{"compound": "GdTaO4", "space_group": "P2/c", "system": "Ti substituting for Ta, 12.5% Ti", "method": "DFT (r2SCAN)", "total spin magnetic moment of the cell [Bohr magnetons]": 55, "largest single-site spin moment (m_max) [Bohr magnetons]": 6.746}
{"compound": "ordered Mg0.375Zn0.625S0.625Se0.375", "space_group": "P3m1, #156", "system": "As at the Se position (site 3 of 3), 1 in 12", "method": "hybrid DFT (HSE06)", "remark": "doubtful", "total spin magnetic moment of the cell [Bohr magnetons]": 0.000, "largest single-site spin moment (m_max) [Bohr magnetons]": 0.000}
{"compound": "2H delafossite copper aluminum dioxide", "system": "As at the O position, 1 in 16", "method": "DFT (PBEsol)", "total spin magnetic moment of the cell [Bohr magnetons]": 1, "largest single-site spin moment (m_max) [Bohr magnetons]": 0.171}
{"compound": "hafnium tin platinum selenide (HfSnPt2Se8)", "space_group": "P2/m, #10", "system": "Cr at the Pt position (site 2 of 2), 1 in 4", "method": "rMS-RPBEl", "remark": "doubtful: the moment doesn't fit the electron count, so bands are partly filled on this k-mesh", "total spin magnetic moment of the cell [Bohr magnetons]": 2.874, "largest single-site spin moment (m_max) [Bohr magnetons]": 2.991}
{"compound": "cesium lithium manganese telluride (CsLiMnTe2)", "space_group": "I-4m2, #119", "system": "neutral vacant Mn site, 45-atom cell", "method": "AM05", "remark": "not the ground state", "total spin magnetic moment of the cell [Bohr magnetons]": 38, "largest single-site spin moment (m_max) [Bohr magnetons]": 4.532}
{"compound": "Cd5ZnSe5Te", "space_group": "Pmm2", "system": "Au substituting for Cd (site 5 of 5), 1 in 10", "method": "r2SCAN+D4", "remark": "doubtful", "total spin magnetic moment of the cell [Bohr magnetons]": 0.375, "largest single-site spin moment (m_max) [Bohr magnetons]": 0.099}
{"compound": "niobium gallium fluoride (NbGaF6)", "space_group": "R-3, #148", "system": "Zr at the Nb position, 1 in 4", "method": "hybrid DFT (HSE06)", "remark": "doubtful", "total spin magnetic moment of the cell [Bohr magnetons]": 1}
{"compound": "magnesium aluminum titanium oxide (MgAl2TiO6)", "space_group": "R3, #146", "system": "H at the O position (site 1 of 2), 1 in 24", "method": "DFT (r2SCAN)", "total spin magnetic moment of the cell [Bohr magnetons]": 1, "largest single-site spin moment (m_max) [Bohr magnetons]": 0.682}
{"compound": "Sr6PdNi", "space_group": "P-31c", "system": "neutral Ni-on-Pd antisite, 32-atom cell", "method": "optB88-vdW", "remark": "doubtful", "total spin magnetic moment of the cell [Bohr magnetons]": 0.106, "largest single-site spin moment (m_max) [Bohr magnetons]": 0.004}
{"compound": "Cd2HgZn3S6", "space_group": "P3m1", "system": "As substituting for S (next to 1 Hg and 3 Zn), 1 in 18", "method": "r2SCAN+D3(BJ)-ATM", "remark": "doubtful: the moment doesn't fit the electron count, so bands are partly filled on this k-mesh", "total spin magnetic moment of the cell [Bohr magnetons]": 0.540, "largest single-site spin moment (m_max) [Bohr magnetons]": 0.118}
{"compound": "NaCl-type stannous selenide", "system": "Nb at the Sn position, 12.5% Nb", "method": "DFT (LDA)", "remark": "doubtful: the moment doesn't fit the electron count, so bands are partly filled on this k-mesh", "total spin magnetic moment of the cell [Bohr magnetons]": 2.641, "largest single-site spin moment (m_max) [Bohr magnetons]": 2.011}
{"compound": "lithium iridium oxide (Li3IrO4)", "space_group": "P-1, #2", "system": "neutral vacant O site (next to 1 Ir and 5 Li), 32-atom cell", "method": "hybrid DFT (HSE06)", "remark": "doubtful", "total spin magnetic moment of the cell [Bohr magnetons]": 0.497, "largest single-site spin moment (m_max) [Bohr magnetons]": 1.184}